{"formula": "Co1 Pd1 Si2 Zr1", "sg": "F222, No. 22", "case": "F222 configuration", "xc": "HSE06 hybrid DFT", "density of states N(E) averaged over approximately EF ± 0.4 eV [states/eV per atom]": 0.400}
{"formula": "Co1 Ge1 Hf1", "sg": "Pnma, No. 62", "case": "+1.5% strain applied along the [010] axis", "xc": "DFT (PBEsol)", "density of states N(E) averaged over approximately EF ± 0.4 eV [states/eV per atom]": 0.715, "strain energy per atom [meV atom⁻¹]": 1.909, "σ (uniaxial, tension positive) [GPa]": 2.701}